- ZrCoSi (Pnma), (010) surface, 7.6 Å film: r2SCAN surface formation energy 2.59 J m⁻²
- MoWCo3Pt4 intermetallic (Cm): PBEsol formation enthalpy -0.20 eV/atom
- SrYGa4 intermetallic (I-4m2), (100) slab, d_slab = 6.3 Å: HSE06 workfunction 3.65 eV
- Cu6SnO8 (Fm-3m), neutral Cu vacancy, 30-atom cell: LDA average DOS within approximately ±0.4 eV of the Fermi level 0.418 states/eV per atom
- V2CoAl intermetallic (I4/mmm), neutral v_{Al}, calculated in a cell of 32 atoms: r2SCAN average DOS within approximately ±0.4 eV of the Fermi level 0.765 states/eV per atom, spin polarization around the Fermi energy 1.67 %, total spin moment ms of the cell 4.78 μB, highest spin moment of any atom 0.892 μB
- Sn4AsTe7 (P-3m1), S_{Te} (site 4 of 4), 1 in every 21 substituted: optB88-vdW average DOS within approximately ±0.4 eV of the Fermi level 0.433 states/eV per atom
- CdI2-type ZrTe2: HSE06+D3(BJ) average DOS within approximately ±0.4 eV of the Fermi level 0.171 states/eV per atom
- SrZn2 intermetallic (P63/mmc): SOGGA average DOS within approximately ±0.4 eV of the Fermi level 0.520 states/eV per atom
- Au3In5Sn (Imm2), (100) surface, 9.2 Å film: r2SCAN (remark: doubtful) average DOS within approximately ±0.2 eV of the Fermi level 0.393 states/eV per atom
- CaAuBi2 intermetallic (I4/mmm), (100) slab, d_slab = 4.7 Å: PBEsol workfunction 3.86 eV
- CoPd2 (Immm), (001) surface, 12.1 Å film: r2SCAN average nearest-neighbor distance 2.643 Å, extent of the slab's atomic coordinates along the surface normal 10.87 Å, minimum interatomic distance 2.632 Å
- SrAgCu intermetallic (I-4m2), (100) slab, d_slab = 4.3 Å: r2SCAN (remark: doubtful) average DOS within approximately ±0.2 eV of the Fermi level 0.330 states/eV per atom